At the PBEsol level, the (010) surface of Ti3MoC4 (space group C2/m) (6.1 Å film) shows a work function φ of 4.09 eV.
According to r²SCAN+D3(BJ)-ATM, a (110) slab of cubic InAg2Ca (space group Fm-3m) (t_film = 4.9 Å) (remark: doubtful) has a work function φ of 3.11 eV.
According to r²SCAN+SOC, a (110) slab of orthorhombic AuPt3 (space group Pmmm) (t_film = 11.4 Å) has a work function φ of 5.65 eV.
According to PBEsol, a (11-20) slab of rhombohedral ZrScN2 (space group R-3m) (t_film = 8.0 Å) has a work function φ of 2.43 eV.
According to HSE06, a thin (001)-oriented layer of AgPd6Fe2 (thickness ≈ 8 Å, indices referred to the ordered cell, Mn substituted for the outermost Fe) has a work function φ of 3.93 eV.
At the PBEsol level, the (010) surface of LiSbS (space group P21/m) (6.5 Å film) shows a work function φ of 4.40 eV.
According to HSE06, the (0001) surface of Ca3Mg4Y2 (space group P-3m1) (10.2 Å film) has a work function φ of 2.68 eV.
According to PBEsol, a (010) slab of monoclinic MnBSi (space group P2_1/m) (t_film = 5.7 Å) has a work function φ of 4.73 eV.
According to HSE06, a (110) slab of L21 InPd2Ti (t_film = 6.7 Å) has a work function φ of 4.24 eV.
According to r²SCAN+SOC, a (101) slab of tetragonal Ru2WTa3 (space group P4/mmm) (t_film = 6.0 Å) has a work function φ of 4.25 eV.
At the WC level, a (10-10) slab of hexagonal Al3PdSc3Si2 (space group P-62m) (t_film = 5.7 Å) shows a work function φ of 3.16 eV.
According to PBEsol, a (100) slab of orthorhombic Ga2La5 (space group Ibam) (t_film = 7.9 Å) has a work function φ of 3.57 eV.